{"compound": "Y2Ir2In", "space_group": "P4/mbm", "method": "DFT (PBE)", "magnetic moment [Bohr magnetons per atom]": 0.0}
{"compound": "Hg₃In₂Te₄", "space_group": "C2/c, no. 15", "method": "r2SCAN+rVV10", "magnetic moment [Bohr magnetons per atom]": 0.0}
{"compound": "V₃B₂", "space_group": "P4/mbm, no. 127", "method": "r2SCAN meta-GGA", "magnetic moment [Bohr magnetons per atom]": 0.0}
{"compound": "V₆O₁₁", "space_group": "P1̄, no. 2", "method": "r2SCANh", "magnetic moment [Bohr magnetons per atom]": 0.5}
{"compound": "NiRuGa₂", "space_group": "Fm3̄m, no. 225", "method": "r2SCAN meta-GGA", "magnetic moment [Bohr magnetons per atom]": 0.0}
{"compound": "BaCo₂OS₂", "space_group": "Pmmn, no. 59", "method": "r2SCAN meta-GGA", "magnetic moment [Bohr magnetons per atom]": 0.0}
{"compound": "PbSiS₃", "space_group": "Cmce, no. 64", "method": "r2SCAN meta-GGA", "magnetic moment [Bohr magnetons per atom]": 0.0}
{"compound": "Gd₂PtAl₆Si₄", "space_group": "R3̄m, no. 166", "method": "r2SCAN meta-GGA", "remark": "the magnetic order is undecided", "magnetic moment [Bohr magnetons per atom]": 1.1}
{"compound": "LaLu₂Pt₂", "space_group": "P3m1, no. 156", "method": "r2SCAN meta-GGA", "magnetic moment [Bohr magnetons per atom]": 0.0}
{"compound": "UO", "space_group": "P6₃/mmc, no. 194", "method": "r2SCAN meta-GGA", "magnetic moment [Bohr magnetons per atom]": 0.0}
{"compound": "KReO₄", "space_group": "I4̄2m, no. 121", "method": "r2SCAN meta-GGA", "magnetic moment [Bohr magnetons per atom]": 0.0}
{"compound": "NiSiS", "space_group": "Pca2₁, no. 29", "method": "r2SCAN meta-GGA", "magnetic moment [Bohr magnetons per atom]": 0.0}
{"compound": "KCuF4", "space_group": "I4/mcm", "method": "HSE06 hybrid DFT", "magnetic moment [Bohr magnetons per atom]": 0.0}
{"compound": "PtGeTe", "space_group": "Pca21", "method": "r2SCAN+rVV10", "magnetic moment [Bohr magnetons per atom]": 0.0}
{"compound": "Rb₂GeTeO₆", "space_group": "R3, no. 146", "method": "r2SCAN meta-GGA", "magnetic moment [Bohr magnetons per atom]": 0.0}
{"compound": "PuSI", "space_group": "Pmmn, no. 59", "method": "r2SCAN+rVV10", "remark": "the magnetic order is undecided", "magnetic moment [Bohr magnetons per atom]": 1.7}